DFT results

| Compound | Symmetry | System | Functional | Remark | Highest Γ-point phonon frequency [cm⁻¹] |
|---|---|---|---|---|---|
| RhPdZnAl | P4mm | - | SOGGA | without LO-TO splitting | 339 |
| NaAg$_2$InCl$_6$ | R3 | under biaxial strain of -4.5% in the (0001) plane, other dimensions fixed | PBEsol | without LO-TO splitting | 293 |
| Ti$_3$MoRu$_4$ | Pmmm | - | PET-MAD-S 1.6 (machine-learned potential) | without LO-TO splitting | 274 |
| H$_2$InF$_5$ | P1 | - | rVV10 | without LO-TO splitting | 2759 |
| V$_5$Ir | Cmmm | - | PBEsol | without LO-TO splitting | 313 |
| ScAl$_4$N$_5$ | I-4m2 | -2.25% [100] uniaxial strain | r²SCAN | without LO-TO splitting | 858 |
| Sn2PtS3Se3 | P3m1 | -1.2% uniaxial strain along [0001] | PET-OMat-S+D3(BJ) (machine-learned potential) | without LO-TO splitting | 320 |
| TiClI$_3$ | P6$_3$mc | - | optB88-vdW | without LO-TO splitting | 453 |